We ran r2SCAN and HSE06 on Ba2Gd(CO3)2F3 (Pbcn) and found that its highest polar longitudinal frequency is 1587 cm-1.